Calculated properties

Sb$_2$Te$_2$Se [P2$_1$/m] | r2SCAN meta-GGA | mean first-shell distance at the Sb site: 3.177 Å
InGaY4Sb6 [Cm] | r2SCAN meta-GGA | mean first-shell distance at the Sb site: 3.016 Å
LaHgHfSb$_3$ [P2$_1$/m] | r2SCAN meta-GGA | mean first-shell distance at the Sb site: 3.034 Å
Sb$_4$S$_5$ [P2$_1$] | r²SCAN+D3(BJ) | mean first-shell distance at the Sb site: 2.607 Å
MgSiSb2 [Cm] | r2SCAN meta-GGA | mean first-shell distance at the Sb site: 2.616 Å
InGaB$_3$Sb$_5$ [Cm] | r2SCAN meta-GGA (remark: doubtful: the result may have an error that comes from the set-up or the analysis) | mean first-shell distance at the Sb site: 2.406 Å